Calculated properties

With r²SCAN, we obtain for BaSrTa2O6 (P4/mmm, #123) (strained +2.4% in shear between [001] and [110]) a density of electronic states g(E) within roughly 0.2 eV on either side of the Fermi level of 0.244 states/eV per atom, an elastic strain energy of 1.558 meV atom⁻¹ and a σ_shear of 1.590 GPa.
Calculations on Nb2Pd3 (Immm, #71) (+3% [010] uniaxial strain) with HSE yield a calculated band gap of 0.00 eV.
Calculations on LaZn2Sb (P4/mmm, #123) with MS-B86bl yield a density of electronic states g(E) within roughly 0.2 eV on either side of the Fermi level of 0.443 states/eV per atom and an average vF of 5.965 10⁵ m/s.
With rVV10, we obtain for AuNO2F6 (P2/m) (at 2 GPa) (remark: without LO-TO splitting) a highest phonon wavenumber at q = 0 (without LO–TO splitting) of 2313 cm-1.
With PET-OMat-S (machine-learned potential), we obtain for Pt7Ni2 (P-31m, #162) (under 7.5 GPa) an atomic volume of 14.3 A^3/atom.
With optB88-vdW, we obtain for Y2RuAgC (P4/mmm, #123) an atomic volume of 19.4 A^3/atom.
Calculations on SrCuIrGe2 (I-4m2) with PET-OMat-S (machine-learned potential) yield a Hill shear modulus of 30.90 GPa, a polycrystalline Young's modulus (Hill) of 81.11 GPa, a c11 of 127.5 GPa, a c12 of 34.46 GPa, a c13 of 58.34 GPa and a c33 of 92.88 GPa.
With GGA-PBEsol, we obtain for Ba3La (Fm-3m) an E_f of 0.16 eV per atom.
With r²SCAN+rVV10, we obtain for PdSiSO2 (Pmma, #51) (under 4 GPa) a lowest zone-centre optic mode frequency (negative when imaginary) of 121.6 cm-1.
Calculations on AlGa2P2Sb (Cm) (+2% biaxial strain in the (100) plane, other dimensions held) with r²SCAN yield a calculated minimum vertical band gap of 1.247 eV.
Calculations on SbInSe3 (R3c, #161) with MACE-MPA-0 (machine-learned potential) yield an E_f of -0.32 eV per atom.
Calculations on SrCa3Cd2O6 (C2, #5) with MACE-MPA-0+D3(BJ) (machine-learned potential) yield an atomic volume of 14.1 A^3/atom.